{"formula": "aluminum replacing germanium or silicon at the interface of NiSi0.5Ge0.5(10-1) on Si0.5Ge0.5(111)", "case": "1.88×10¹⁴ per cm²", "xc": "HSE06", "remark": "a nearly equal site gives another shift; an idealized interface; the same calculation in r2SCAN failed its lab check", "substitutional impurity energy on the silicon site in the bulk region of Si0.5Ge0.5, referenced to the principal interface site [eV]": 1.38, "energy difference (Si site in the 3rd atomic plane of Si0.5Ge0.5 minus main interface site) [eV]": 1.19, "total energy with the impurity replacing Si in the first atomic layer of NiSi0.5Ge0.5 minus that with it at the main interface site [eV]": -0.01, "energy difference ΔE (Ge site in the 2nd NiSi0.5Ge0.5 atomic plane minus main interfacial site) [eV]": 0.00, "substitutional impurity energy on the germanium site in the bulk region of NiSi0.5Ge0.5, referenced to the principal interface site [eV]": 0.07}
{"formula": "C49-TiSi2(010) contact on Si0.5Ge0.5(001) with B at the Ge or Si site of the interface", "case": "1.62×10¹⁴ per cm²", "xc": "HSE06", "remark": "another sort of site lies lower; an idealized interface; the same calculation in r2SCAN failed its lab check", "substitutional impurity energy on the silicon site in the bulk region of Si0.5Ge0.5, referenced to the principal interface site [eV]": 0.47, "energy difference (Si site in the 3rd atomic plane of Si0.5Ge0.5 minus main interface site) [eV]": 0.00, "energy difference ΔE (Si site in the 2nd Si0.5Ge0.5 atomic plane minus main interfacial site) [eV]": 0.00, "ΔE (main interface site → interfacial interstitial site) [eV]": -0.97, "ΔE(X_Si, bulk C49-TiSi2), referenced to the main interface site [eV]": -0.36}
{"formula": "interstitial Cu at the Ge/Si(110) interface", "case": "1.59×10¹⁴ per cm²", "xc": "HSE06", "remark": "another sort of site lies lower", "energy of an interstitial in bulk Si relative to the main interface site [eV]": -0.04, "ΔE (main interface site → interfacial interstitial site) [eV]": 0.00, "E(Ge site, 2nd atomic layer of Ge) − E(main interface site) [eV]": 0.05, "energy of an interstitial in bulk Ge relative to the main interface site [eV]": 0.27}
{"formula": "Ni in place of Pt at the interface of PtSi(110) on Si(111)", "case": "1.3×10¹⁴ per cm²", "xc": "HSE06", "remark": "an idealized interface; the same calculation in r2SCAN failed its lab check", "energy difference ΔE (Pt site in the 2nd PtSi atomic plane minus main interfacial site) [eV]": 0.00, "substitutional impurity energy on the platinum site in the bulk region of PtSi, referenced to the principal interface site [eV]": -0.15}